Q: What does r2SCAN ΔSCF give for an O atom (neighbours Ga at 1.76 Å (which has 4 O), In at 1.99 Å (4 O); 3.55 Å from the defect) at an O vacancy holding one H (charge -1; as H on metal; the missing O was bonded to 2 In and 1 Zn; nearest metals In at 1.9 Å, Zn at 2.2 Å, In at 2.2 Å, Ga at 3.3 Å and Ga at 3.6 Å) in amorphous InGaZnO4 (a-InGaZnO4) (remark: not checked against measurements; a learned potential made the glass; it may ionize in a larger cell; metals trap two of the electrons, and in HSE06 such forms are almost never as stable as charge +1; includes a lasting rearrangement of the glass; without the cell's charged background, about 0.2 eV higher per unit of positive charge)?
A: The O 1s XPS binding energy shift vs. the mean over O atoms in the defect-free film is -0.93 eV.